{"formula": "orthorhombic Rh2Si (100)", "sg": "Pnma, #62", "case": "film thickness 8.0 Å", "xc": "r2SCAN+rVV10", "surface energy [J/m²]": 2.68}
{"formula": "LiScIrSb", "sg": "F-43m", "case": "(110) surface, 6.8 Å film", "xc": "r²SCAN", "surface energy [J/m²]": 1.12}
{"formula": "cubic Sc2PtPd (110)", "sg": "Fm-3m, #225", "case": "film thickness 13.8 Å", "xc": "r²SCAN", "surface energy [J/m²]": 1.29}
{"formula": "tetragonal SrHfPt (100)", "sg": "P4/nmm, #129", "case": "film thickness 4.7 Å", "xc": "SevenNet-0 (machine-learned potential)", "surface energy [J/m²]": 0.69}